DFT results

Within HSE06 on r2SCAN+rVV10 geometries, a free-standing (011) slab of polar orthorhombic (Pca21) ZrO2 with 8 cation layers (P along c, adsorption of 1 NH2⁻ on the P+ surface and 1 H⁺ on the P− surface per 38 Å²) (remark: not checked against measurements; sensitive to the arrangement of H; the k-mesh can miss a band edge) is found to have an ionisation energy (polarization's positive face) of 6.49 eV, an ionisation energy (polarization's negative face) of 5.48 eV, an electron affinity (polarization's positive face) of 2.58 eV, an electron affinity (polarization's negative face) of 1.57 eV and a calculated band gap (counting any surface states) of 3.91 eV. the gas-phase ion-pair formation e⁻ + Si(NMe2)3(OEt) → Si(NMe2)2(OEt)⁺ + NMe2⁻ + e⁻ was studied in B2GP-PLYP-D3(BJ)//ωB97X-D3(BJ) (remark: not checked against measurements), where its thermochemical threshold energy at 0 K equals 8.94 eV. Within a collision-limit estimate on PBE0-D3(BJ), the gas-phase reaction [Ag(iPr-fmd)]2 → 2 Ag(iPr-fmd) (iPr-fmd: N,N'-diisopropylformamidinato) (remark: not checked against measurements) is found to have a log10 of an upper bound on the high-pressure rate constant in s⁻¹ (200 °C) of -18.1, a log10 of an upper bound on the high-pressure rate constant in s⁻¹ (300 °C) of -11.3 and a log10 of an upper bound on the high-pressure rate constant in s⁻¹ (400 °C) of -6.6. wurtzite GaN doped with 16.7% B on the cation sites (film orientation (0001), -1% biaxial strain, single quasi-random Ga40B8N48 supercell, mono-domain) was studied in LDA (remark: the same calculation in r2SCAN+rVV10 missed its lab check; functionals disagree widely), where its piezoelectric constant d33,f of a clamped film (along its normal) equals -0.88 pm/V. Ru solute at the Σ13 (431)/[-111] symmetrical tilt grain boundary of fcc Cu (one segregated atom for every 0.98 nm² of boundary) was studied in PBEsol (remark: only its sign in r2SCAN was checked against measurements), where its Rice-Wang change in the work of separation per solute atom (negative if embrittling) (solute at its most stable site on either fracture surface) equals 0.14 eV. the reaction MoO(NH3)* → Mo(NH2)(OH)* on Mo/N-terminated β-Mo2N(001) was studied in harmonic transition-state theory on rev-vdW-DF2 (remark: this method missed its lab check on barriers; the program warned about an electronic state), where its log10 of the backward rate constant in s⁻¹ (300 °C) equals -0.3. the reaction cyclo[CH(SiH2)CHCHCHCH]* → (Cp)* + SiH2* on Si-terminated IrSi(011) (axes b < a < c) was studied in optB88-vdW//rev-vdW-DF2 (remark: not checked against measurements), where its reaction energy (each species adsorbed separately) equals 0.23 eV. Within ωB97M-V//ωB97X-D3(BJ), the gas-phase dissociation SbH2(NEtMe)⁺ → SbH2 + NEtMe⁺ (rearranged) (remark: not checked against measurements; the ion is at best metastable) is found to have a dissociation energy at 0 K of -0.32 eV. La_Hf–V_O complex at the 180° (010) domain wall in orthorhombic Pca2_1 HfO2 (opposite sign of tetragonal distortion in the two domains, no polar-layer offset, local Pbca structure, defect of charge +1 at fractional coordinates (0, 0, 0) and (0.25, -0.25, 0.25) of the paraelectric parent, 3-coordinated oxygen site, wall area 53 Å² per defect) was studied in r2SCAN+rVV10, where its shortest bond of La (at its best place at the wall) equals 2.20 Å, its Bader charge of La (at its best place at the wall) equals 2.11 e, its shortest bond of La (in its preferred domain) equals 2.19 Å and its Bader charge of La (in its preferred domain) equals 2.11 e. Ti on Mo's site beside a vacancy of Te in free-standing monolayer 2H-MoTe2 was studied in dielectric-dependent range-separated hybrid r2SCAN (remark: such values missed their lab check), where its transition level above valence band (-1/-2) equals 1.51 eV, its transition level below conduction band (-1/-2) equals 0.39 eV and its transition level relative to the vacuum level (-1/-2) equals -3.89 eV. Within ωB97M-V//ωB97X-D3(BJ), the gas-phase electron-impact dissociative ionization e + CFBr → CF⁺ + Br + 2e is found to have a thermochemical threshold energy at 0 K of 11.75 eV. Within r2SCAN+rVV10, trimethylgallium adsorbed on an adsorbate-free Al(111) surface (adsorbed without dissociation, 0.91/nm²) (remark: this method missed its lab check; at best metastable, as a reacted form is lower in r2SCAN+rVV10) is found to have an adsorption energy (negative if bound) of -0.58 eV.